Calculations on an O atom (bonded to 1 In and 2 Zn; 2.74 Å from the defect) at interstitial H (charge -1; as H on metal; nearest metals Ga at 1.6 Å, Zn at 1.7 Å, In at 3.3 Å, Ga at 3.4 Å and In at 3.4 Å) in low-density a-InGaZnO4 (ρ = 5.24 g/cm³) with HSE06 on r²SCAN geometries (remark: such values missed their lab check; a learned potential made the glass; usually not the lowest form at this charge) yield a C_Q(¹⁷O) of 5.31 MHz.
With r²SCAN, we obtain for an O atom (neighbours Ga at 1.87 Å (which has 4 O), Ga at 2.07 Å (5 O), Zn at 2.20 Å (5 O), In at 2.21 Å (5 O); 3.01 Å from the defect) at interstitial H (charge -1; as H on metal; nearest metals Zn at 1.6 Å, In at 2.2 Å, Ga at 2.2 Å, Ga at 3.3 Å and Zn at 3.6 Å) in amorphous 1:2:1 indium-gallium-zinc oxide (remark: such values missed their lab check; a learned potential made the glass; usually not the lowest form at this charge; includes a lasting rearrangement of the glass) a C_Q(¹⁷O) of 3.43 MHz and a η_Q of 0.81.
With LAK on r²SCAN geometries, we obtain for an O atom (bonded to 4 Zn; 3.62 Å from the defect) at interstitial H (charge +1; as a hydroxyl; nearest metals Zn at 2.4 Å, Zn at 2.5 Å, Zn at 2.5 Å, Zn at 2.5 Å and In at 2.6 Å) in amorphous In-Zn oxide (In:Zn = 1:3) (remark: such values missed their lab check; a learned potential made the glass) a C_Q(¹⁷O) of 2.96 MHz.
With HSE06 on r²SCAN geometries, we obtain for an O atom (neighbours Ga at 1.88 Å (which has 5 O), Ga at 1.94 Å (5 O), Ga at 1.96 Å (5 O); 2.52 Å from the defect) at interstitial H (charge -1; as H on metal; nearest metals Ga at 1.6 Å, Ga at 2.1 Å, Ga at 2.8 Å, Ga at 2.8 Å and Ga at 3.5 Å) in Ga2O3 in the amorphous state (remark: such values missed their lab check; a learned potential made the glass; usually not the lowest form at this charge) a C_Q(¹⁷O) of 4.14 MHz and a η_Q of 0.45.
With HSE06 on r²SCAN geometries, we obtain for an O atom (bonded to 2 In and 1 Ga; 3.55 Å from the defect) at an O vacancy (charge +2; the missing O was bonded to 2 In and 1 Ga; nearest metals In at 2.1 Å, In at 2.2 Å, Ga at 2.2 Å, In at 3.2 Å and In at 3.9 Å) in amorphous In-Ga-Zn oxide (In:Ga:Zn = 4:1:1) (remark: such values missed their lab check; a learned potential made the glass) a C_Q(¹⁷O) of 5.06 MHz.
With r²SCAN, we obtain for an O atom (bonded to 1 In and 2 Ga at 1.78 to 2.15 Å) in amorphous In-Ga-Zn oxide (In:Ga:Zn = 2:1:2) (defect-free, quenched sample 4) (remark: such values missed their lab check; a learned potential made the glass) a C_Q(¹⁷O) of 4.41 MHz and a η_Q of 0.66.
Calculations on an O atom (bonded to 1 In, 1 Ga and 1 Zn at 1.84 to 2.14 Å) in amorphous In-Ga-Zn oxide (In:Ga:Zn = 2:2:1) (defect-free, quenched sample 2) with r²SCAN (remark: such values missed their lab check; a learned potential made the glass) yield a C_Q(¹⁷O) of 4.66 MHz and a η_Q of 0.57.
Calculations on an O atom (bonded to 4 In at 2.05 to 2.32 Å) in amorphous 3:1:1 indium-gallium-zinc oxide (defect-free, quenched sample 1) with r²SCAN with semicore states (remark: such values missed their lab check; a learned potential made the glass) yield a C_Q(¹⁷O) of 1.21 MHz.
With LAK on r²SCAN geometries, we obtain for an O atom (bonded to 3 In and 1 Zn; 2.91 Å from the defect) at an O vacancy holding one H (charge +1; as H on metal; the missing O was bonded to 4 In; nearest metals In at 2.2 Å, In at 2.3 Å, In at 2.5 Å, In at 2.7 Å and Zn at 2.9 Å) in amorphous indium zinc oxide with an atomic In:Zn ratio of 5:1 (remark: such values missed their lab check; a learned potential made the glass) a C_Q(¹⁷O) of 4.76 MHz.
With HSE06 on r²SCAN geometries, we obtain for an O atom (bonded to 1 Ga and 2 Zn at 1.85 to 1.98 Å) in amorphous gallium zinc oxide with an atomic Ga:Zn ratio of 1:2 (defect-free, quenched sample 2) (remark: such values missed their lab check; a learned potential made the glass) a C_Q(¹⁷O) of 5.00 MHz.
Calculations on an O atom (bonded to 1 Ga and 3 Zn; 2.52 Å from the defect) at an O vacancy holding one H (charge -1; as H on metal; the missing O was bonded to 1 Ga and 3 Zn; nearest metals Zn at 1.4 Å, Zn at 1.4 Å, Zn at 1.6 Å, Zn at 3.4 Å and Zn at 3.4 Å) in amorphous 1:3:6 indium-gallium-zinc oxide with r²SCAN (remark: such values missed their lab check; a learned potential made the glass; metals trap two of the electrons, and in HSE06 such forms are almost never as stable as charge +1; the sign means little, as η is near 1) yield a C_Q(¹⁷O) of 3.31 MHz and a η_Q of 0.97.
Calculations on an O atom (bonded to 2 In and 1 Ga at 1.94 to 2.14 Å) in amorphous indium gallium oxide with an atomic In:Ga ratio of 2:1 (defect-free, quenched sample 1) with r²SCAN (remark: such values missed their lab check; a learned potential made the glass) yield a C_Q(¹⁷O) of 4.08 MHz and a η_Q of 0.52.
Calculations on an O atom (bonded to 4 In at 2.14 to 2.35 Å) in amorphous indium gallium oxide with an atomic In:Ga ratio of 3:1 (defect-free, quenched sample 1) with HSE06 on r²SCAN geometries (remark: such values missed their lab check; a learned potential made the glass) yield a C_Q(¹⁷O) of -2.11 MHz.
Calculations on an O atom (bonded to 1 In and 2 Ga at 1.82 to 2.17 Å) in amorphous 1:3:2 indium-gallium-zinc oxide (defect-free, quenched sample 5) with r²SCAN (remark: such values missed their lab check; a learned potential made the glass) yield a C_Q(¹⁷O) of 4.40 MHz and a η_Q of 0.77.
With HSE06 on r²SCAN geometries, we obtain for an O atom (bonded to 1 In, 1 Ga and 2 Zn; 3.05 Å from the defect) at interstitial H (charge -1; as a hydroxyl; nearest metals Zn at 2.4 Å, Zn at 2.6 Å, Ga at 2.7 Å, In at 2.8 Å and In at 2.8 Å) in amorphous 4:2:3 indium-gallium-zinc oxide (remark: such values missed their lab check; a learned potential made the glass; metals trap two of the electrons, and in HSE06 such forms are almost never as stable as charge +1) a C_Q(¹⁷O) of 1.55 MHz.
Calculations on an O atom (of a hydroxyl; neighbours In at 2.24 Å (which has 6 O), In at 2.32 Å (3 O), In at 2.38 Å (6 O); H at 0.984 Å; 0.98 Å from the defect) at interstitial H (charge -1; as a hydroxyl; nearest metals In at 2.4 Å, In at 2.5 Å, In at 2.6 Å, In at 2.9 Å and In at 3.1 Å) in amorphous 10:1:1 indium-gallium-zinc oxide with LAK on r²SCAN geometries (remark: such values missed their lab check; a learned potential made the glass; it may ionize in a larger cell; metals trap two of the electrons, and in HSE06 such forms are almost never as stable as charge +1) yield a C_Q(¹⁷O) of -5.51 MHz and a η_Q of 0.23.
Calculations on an O atom (bonded to 1 In and 2 Ga at 1.82 to 2.25 Å) in amorphous 1:1:4 indium-gallium-zinc oxide (defect-free, quenched sample 2) with LAK on r²SCAN geometries (remark: such values missed their lab check; a learned potential made the glass) yield a C_Q(¹⁷O) of 5.11 MHz.
Calculations on an O atom (bonded to 4 In; 3.83 Å from the defect) at interstitial H (charge +1; as a hydroxyl; nearest metals Zn at 2.3 Å, In at 2.6 Å, In at 2.7 Å, In at 2.7 Å and Zn at 3.0 Å) in amorphous 5:1:3 indium-gallium-zinc oxide with r²SCAN (remark: such values missed their lab check; a learned potential made the glass) yield a C_Q(¹⁷O) of 2.64 MHz and a η_Q of 0.40.
Calculations on an O atom (bonded to 1 In and 3 Ga at 1.87 to 2.53 Å) in amorphous indium gallium oxide with an atomic In:Ga ratio of 1:2 (defect-free, quenched sample 1) with r²SCAN with semicore states (remark: such values missed their lab check; a learned potential made the glass) yield a C_Q(¹⁷O) of 4.09 MHz.
Calculations on an O atom (neighbours Ga at 1.85 Å (which has 3 O), Ga at 1.88 Å (4 O), Zn at 1.92 Å (3 O); 2.8 Å from the defect) at an O vacancy (charge 0; the missing O was bonded to 2 Ga and 2 Zn; nearest metals Zn at 1.7 Å, Ga at 1.8 Å, Ga at 1.8 Å, Zn at 2.6 Å and Zn at 3.1 Å) in amorphous gallium zinc oxide with an atomic Ga:Zn ratio of 1:1 with r²SCAN (remark: such values missed their lab check; a learned potential made the glass) yield a C_Q(¹⁷O) of 6.36 MHz and a η_Q of 0.46.
Calculations on an O atom (bonded to 1 In and 3 Zn; 3.48 Å from the defect) at interstitial H (charge -1; as a hydroxyl; nearest metals Zn at 2.5 Å, Zn at 2.6 Å, Zn at 2.7 Å, In at 2.8 Å and Zn at 3.0 Å) in amorphous In-Zn oxide (In:Zn = 1:1) with HSE06 on r²SCAN geometries (remark: such values missed their lab check; a learned potential made the glass; it may ionize in a larger cell; metals trap two of the electrons, and in HSE06 such forms are almost never as stable as charge +1; includes a lasting rearrangement of the glass) yield a C_Q(¹⁷O) of -2.20 MHz.
With HSE06 on r²SCAN geometries, we obtain for an O atom (bonded to 3 In and 1 Ga at 1.85 to 2.38 Å) in amorphous 3:1:2 indium-gallium-zinc oxide (defect-free, quenched sample 6) (remark: such values missed their lab check; a learned potential made the glass) a C_Q(¹⁷O) of 3.08 MHz.
Calculations on an O atom (bonded to 1 In, 1 Ga and 2 Zn; 2.72 Å from the defect) at an O vacancy holding one H (charge +1; as H on metal; the missing O was bonded to 1 In and 3 Zn; nearest metals Zn at 1.8 Å, In at 2.1 Å, Zn at 2.3 Å, Zn at 2.5 Å and Zn at 3.6 Å) in amorphous In-Ga-Zn oxide (In:Ga:Zn = 1:1:2) with LAK on r²SCAN geometries (remark: such values missed their lab check; a learned potential made the glass) yield a C_Q(¹⁷O) of 3.11 MHz.